compound	space group	method	result
monoclinic ordered RuSb0.5As1.5	Pm	r2SCAN	effective electron mass at 15° to the a* axis 0.48 m0; effective electron mass in the b direction 0.68 m0; electron effective mass m_e* at 15° from c 2.4 m0
monoclinic Na2PbUBr8	P2/m	r2SCAN+U	m_e* along [101] 4.6 m0
triclinic KMnAs2O7	P-1	r2SCAN+U	electron effective mass at 17° from [1−10] 0.79 m0; electron effective mass at 18° from [110] 1.7 m0
tetragonal Li2LaPrO2Te2	P4mm	r2SCAN	m_n* parallel to the (001) plane 2.3 m0; electron effective mass m_e* along the c direction 0.58 m0
triclinic Ba4Bi3F17	P1	r2SCAN	electron effective mass m_e* at 3° from c 8.3 m0; effective electron mass at 4° to the a* axis 20 m0
triclinic C10H10CuN6O6	P-1	r2SCAN+rVV10	electron effective mass at 2° from [01−1] 15 m0
monoclinic RbTi4O8	Cm	r2SCAN+U	effective electron mass in the b direction 1.4 m0; effective electron mass in the a direction 31 m0
CoTa2S6	C2/m	r2SCAN+rVV10	effective electron mass in the b direction 0.75 m0; electron effective mass at 15° from [101] 1.8 m0; electron effective mass at 3° from [10−1] 13 m0
orthorhombic Sr2Bi2O5	Ima2	r2SCAN	effective electron mass in the a direction 0.50 m0; electron effective mass m_e* along the c direction 1.2 m0; effective electron mass in the b direction 1.7 m0
K3Sc3HfS8	R-3m	r2SCAN	m_n* parallel to the (001) plane 0.65 m0; electron effective mass m_e* along the c direction 1.5 m0
monoclinic TiF4	C2/c	r2SCAN+rVV10	electron effective mass m_e* along the c direction 10 m0
orthorhombic ordered PbZr0.6Ti0.4O3	Cmm2	r2SCAN	effective electron mass in the a direction 0.63 m0; effective electron mass in the b direction 3.0 m0; electron effective mass m_e* along the c direction 6.7 m0
K2CeCdO4	P2/m	r2SCAN	effective electron mass in the b direction 11 m0
Mg30CoCrO32	P4/mmm	r2SCAN+U	m_n* parallel to the (001) plane 30 m0
triclinic KTe2F9	P-1	r2SCAN+rVV10	effective electron mass at 6° to the a* axis 5.4 m0; m_e* at 19° from b 10 m0; effective mass of electrons at an angle of 20° to the normal of the ab plane 22 m0
monoclinic SrFe2F6	C2/m	r2SCAN+U	m_e* at 13° from a 0.58 m0; effective electron mass in the b direction 0.60 m0; effective mass of electrons at an angle of 13° to the normal of the ab plane 0.73 m0
CrV2O5	Cc	r2SCAN+U	m_e* (⊥ bc) 3.5 m0; electron effective mass m_e* along the c direction 5.5 m0; effective electron mass in the b direction 15 m0
monoclinic K3RhF6	C2/m	r2SCAN	effective electron mass in the b direction 6.0 m0; electron effective mass m_e* at 15° from c 7.2 m0; effective electron mass at 15° to the a* axis 9.0 m0
Ca5MnSe6	C2/m	r2SCAN+rVV10	effective mass of electrons at an angle of 6° to the normal of the ab plane 0.56 m0; electron mass transverse to that direction 0.49 m0
monoclinic KH2Cl3	C2/c	r2SCAN	m_e* at 10° from a 0.42 m0; effective electron mass in the b direction 0.43 m0; effective mass of electrons at an angle of 10° to the normal of the ab plane 0.51 m0
monoclinic Ba2CaCuMn2F14	C2/c	r2SCAN+U	effective electron mass in the b direction 28 m0; m_e* along [101] 38 m0
Tl2AcMnO6	P1	r2SCAN	electron effective mass m_e* at 11° from c 0.42 m0; electron effective mass at 13° from [1−1−1] 0.45 m0; conduction-band effective mass 20° off the ac-plane normal 0.56 m0
Li4Fe3GaO8	R-3m	r2SCAN+U	m_n* parallel to the (001) plane 2.1 m0
orthorhombic LiCuUS3	Cmcm	r2SCAN	electron effective mass m_e* along the c direction 1.3 m0; effective electron mass in the a direction 2.7 m0; effective electron mass in the b direction 6.9 m0